Simulation summary

orthorhombic La2 N4 Nb1 O2 Ta1 (#31) by HSE => volume 13.3 Å³/atom
tetragonal Ac1 O6 Ta2 (#123) by r²SCAN => density 8.88 g/cm³, energy above competing phases 42 meV/atom, cohesive energy 7.31 eV/atom, states at Fermi level 0.34 per eV per atom
tetragonal Ga3 Mo2 Ta7(103) (#131) by r²SCAN => surface energy 2.43 J/m2
cubic Ca1 Pb3 Te4 (#221) by r2SCAN+rVV10 => density 7.18 g/cm³, energy above competing phases 6 meV/atom, cohesive energy 3.52 eV/atom